At the WC level, CsCl-type RuSi shows a N(E) within ~0.4 eV of EF of 0.154 states/eV per atom.
At the DFT-PBEsol level, the (001) surface of Sc3Te4 (C2/m) (6.3 Å film) shows a γ_surf of 0.98 J/m^2.
According to DFT-r2SCAN, a neutral Sn antisite on the Zn site (site 2 of 2) in Ag₆Zn₆Sn (C2/m) (26-atom cell) has a mean radial displacement of the defect's first coordination shell (positive outward) of 0.095 Å and a maximum atomic displacement in the host lattice of 0.131 Å.
At the DFT-PBEsol level, USiSe (I4/mmm) shows a mean atomic volume of 19.6 Å^3/atom.
At the DFT-PBEsol level, LaNbMnGe2 (I-4m2) shows a unit cell dimension a of 4.042 Å, a unit cell dimension c of 11.74 Å, a calculated density of 7.477 g/cm3, a ⟨dNN⟩ of 2.694 Å and a shortest interatomic distance d_min of 2.580 Å.
At the r2SCAN+SOC level, the (100) surface of Ba6Au2Al (Fmmm) (11.4 Å film) (remark: doubtful: it includes the strain energy of another functional's geometry) shows a γ_surf of 0.40 J/m^2.
According to DFT-PBEsol, a neutral Pd-site vacancy (next to 2 In, 8 Pd and 2 Ti) in TiPd₆In (P4/mmm) (32-atom cell, from the pure elements) has an E_f of 1.85 eV.
At the DFT-r2SCAN level, Ta₂WN₃ (P3) shows a unit cell dimension a of 5.171 Å and a unit cell dimension c of 2.899 Å.
According to DFT (LDA), CaNiIn₄(110) surface (Cmcm) (4.2 Å film) has a work function φ of 4.07 eV.
At the DFT-PBEsol level, the (010) surface of HfMnO4 (P2/c) (5.1 Å film) (remark: not the ground state) shows a γ_surf of 0.91 J/m^2.
At the DFT (LDA) level, a neutral Ba-site vacancy in Ba₂Pd₆SiP (R-3m) (30-atom cell, from the pure elements) (remark: doubtful: it includes the strain energy of another functional's geometry) shows an E_f of 4.54 eV.
At the DFT (LDA) level, the (010) surface of InGaAl3Sb5 (Imm2) (4.4 Å film) (remark: doubtful: it includes the strain energy of another functional's geometry) shows a γ_surf of 0.56 J/m^2.
At the DFT-r2SCAN level, La2Pd2Zn (C2/m) shows a bulk modulus K of 79 GPa.
At the DFT-r2SCAN level, a slab model of the (11-20) surface of CuCoS₂ (about 12 Å thick (on the ordered crystal's own axes), with Cd for the outermost Co) shows a theoretical bandgap energy of 0.00 eV.
At the DFT (LDA) level, TiMnSb(11-20) surface (P6₃/mmc) (4.5 Å film) (remark: doubtful) shows a work function φ of 4.45 eV.
At the MACE-MPA-0 (machine-learned potential) level, inverse trirutile Cr₂WO₆(100) surface (9.1 Å film) (remark: not the ground state) shows a γ_surf of 1.35 J/m^2.
According to DFT-PBEsol, the (010) surface of PbSnSSe (P21/m) (6.3 Å film) has a VBM depth below vacuum of 4.26 eV.
According to DFT-r2SCAN, the (11-20) surface of TaMo2CN2 (P-6m2) (7.2 Å film) has a γ_surf of 3.08 J/m^2.
According to DFT-HSE06, Cd₂Zn₃S₂Te₃ (R3m) has a unit cell dimension a of 7.387 Å, a b-axis lattice constant of 4.265 Å and a unit cell dimension c of 17.67 Å.
According to DFT-PBEsol, HfCoGe2 (P4/nmm) has a single-crystal elastic constant C33 of 200.9 GPa, a single-crystal elastic constant C44 of 103.2 GPa, a Voigt-Reuss-Hill Poisson ratio ν_VRH of 0.256, a longitudinal wave velocity of the polycrystalline aggregate of 4.985 km/s, a polycrystalline shear wave velocity of 2.854 km/s and a θD from elastic constants of 380.2 K.
At the DFT-HSE06 level, V₃W₂Al(101) surface (P4/mmm) (11.7 Å film) shows a theoretical bandgap energy of 0.00 eV.
According to DFT-r2SCAN, Pt₆Zn₈Al(0001) surface (R-3) (10.3 Å film) has a work function φ of 4.29 eV.
At the DFT-HSE06 level, Pt₅Al(110) surface (P4/mmm) (3.9 Å film) shows a theoretical bandgap energy of 0.00 eV.
According to HSEsol, W₂IrRh(100) surface (I4/mmm) (5.8 Å film) has a theoretical bandgap energy of 0.00 eV.